Calculated properties

interstitial hydrogen in amorphous tin zinc oxide (Sn:Zn = 1:2), 154-atom sample no. 2 | r2SCAN (remark: a learned potential made the glass; not checked against measurements) | arithmetic mean of the energies at all O sites, relative to the lowest-energy form found, at charge +1: 0.78 eV | energy standard deviation across all O sites, charge +1: 0.37 eV